rev-vdW-DF2 run on a-SiO2 (4.1 OH/nm²), band of the N-C stretch of CH2 bonded to C and N (mixed with the N-C stretch of CH3 bonded to N; the highest in wavenumber of 3 such; one mode per cell) at the reacting site before the step O-H* + O-Hf(NEtMe)3* → (O)2Hf(NEtMe)2* + HNEtMe (earlier: Hf(NEtMe)4 binds at O-H and loses NEtMe as HNEtMe), supercell cross-section 1.5 nm² (remark: not checked against measurements; one small patch, and a learned potential made the glass) finished: infrared intensity (per cell, field normal to the surface) = 9.8 km/mol
GGA-PBEsol run on a-HfO2 (6.7 OH/nm²), band of the bend of OH bonded to two Hf (the 2nd highest in wavenumber of 3 such; one mode per cell) at the reacting site before the step O-H* + SiMe3(NMe2) → O-SiMe3* + HNMe2, supercell cross-section 1.2 nm² (remark: not checked against measurements; one small patch, and a learned potential made the glass) finished: infrared intensity (per cell, field normal to the surface) = 9.4 km/mol
rev-vdW-DF2 run on bare Mo(110), band of the antisymmetric deformation of CH3 bonded to Mo and Si (mixed with the umbrella of CH3 bonded to Mo and Si; the lower in wavenumber of 2 such; one mode per cell) at the reacting site after the step SiMe3(NMe2) → SiMe3* + NMe2*, 1.1 nm² cell (remark: not checked against measurements; the product may have lower forms) finished: infrared intensity (per cell, field normal to the surface) = 0.2 km/mol
GGA-PBEsol run on β-Si3N4(0001) with 6.0 NH2 and 6.0 NH per nm², band of the antisymmetric N-H stretch of weakly hydrogen-bonded NH2 bonded to Si (5 modes per cell) at the reacting site after the step N-H* + MoF6 → N-MoF5* + HF, 1.5 nm² cell (remark: not checked against measurements; other bonds also changed, which the equation doesn't show; the product may have lower forms; rough, from few k-points) finished: infrared intensity (per cell, summed over both in-plane directions) = 470 km/mol
GGA-PBEsol run on a-InGaZnO4 (6.9 OH/nm²), band of the Ga-C stretch of CH3 bonded to Ga (one mode per cell) at the reacting site after the step O-GaMe2* + H2O → O-GaMe(OH)* + CH4 (earlier: GaMe3 binds at O-H and loses Me as CH4), supercell cross-section 1.2 nm² (remark: not checked against measurements; one small patch, and a learned potential made the glass; the product may have lower forms) finished: infrared intensity (per cell, field normal to the surface) = 15 km/mol
rev-vdW-DF2 run on clean Si(001)-2×1, band of the Ge-H stretch of GeH3 bonded to Si (the higher in wavenumber of 2 such; one mode per cell) at the reacting site after the step GeH4(g) → GeH3* + H* (at the two atoms of one dimer (bare Si and bare Sn)), 2.4 nm² cell (remark: not checked against measurements; the product may have lower forms) finished: infrared intensity (per cell, field normal to the surface) = 31 km/mol
rev-vdW-DF2 run on adsorbate-free Cu(111), band of the skeletal bend at C bonded to Mo and O (mixed with the skeletal bend at Mo bonded to five C and four Cu; the highest in wavenumber of 3 such; 3 modes per cell) at the reacting site after the step Mo(CO)6 → Mo(CO)5* + CO*, supercell cross-section 0.9 nm² (remark: not checked against measurements; the product may have lower forms) finished: infrared intensity (per cell, field normal to the surface) = 50 km/mol
GGA-PBEsol run on adsorbate-free Ir(111), band of the antisymmetric Ru-C stretch of CH bonded to two C and Ru (the lower in wavenumber of 2 such; one mode per cell) at the reacting site after the step Ru(EtCp)2 → C14H17Ru* + H* (Ru(EtCp)2 dissociates at a C-H bond of an ethyl's CH3), supercell cross-section 1.0 nm² (remark: not checked against measurements; the product may have lower forms) finished: infrared intensity (per cell, field normal to the surface) = 0.1 km/mol
r²SCAN+rVV10 run on bare Ru(0001), band of the rock of CH2 bonded to C and Ru (mixed with the bend of CH bonded to two C, Pt and Ru; twist of CH2 bonded to C and Ru; the higher in wavenumber of 2 such; one mode per cell) at the reacting site after the step Pt(MeCp)Me3 → C9H15Pt* + H* (Pt(MeCp)Me3 dissociates at a C-H bond of the ring's methyl), 1.0 nm² cell (remark: not checked against measurements; the product may have lower forms) finished: infrared intensity (per cell, field normal to the surface) = 0.0 km/mol
rev-vdW-DF2 run on sphalerite-type ZnS(110) with a 2:1 mix of molecular and dissociated (SH + H) H2S, totaling one molecule per surface Zn, band of the free S-H stretch of hydrogen-bonded SH2 bonded to Zn (one mode per cell) at the reacting site before the step S-H* + HfCl4 → S-HfCl3* + HCl, supercell cross-section 1.2 nm² (remark: not checked against measurements) finished: infrared intensity (per cell, field normal to the surface) = 0.0 km/mol
GGA-PBEsol run on fluorinated α-Al2O3(0001), with 15.3 bridging F per nm², band of the Al-F stretch of F bonded to two Al (mixed with the symmetric Al-F stretch of F bonded to two Al; motion of the slab's own bonds; 20 modes per cell), supercell cross-section 1.4 nm² (remark: not checked against measurements; rough, from few k-points) finished: infrared intensity (per cell, summed over both in-plane directions) = 2000 km/mol
GGA-PBEsol run on bare W(110), band of the antisymmetric deformation of CH3 bonded to N (the lower in wavenumber of 2 such; 2 modes per cell) at the reacting site after the step SiMe3(NMe2) → SiMe3* + NMe2*, 1.1 nm² cell (remark: not checked against measurements; the product may have lower forms) finished: infrared intensity (per cell, field normal to the surface) = 0.2 km/mol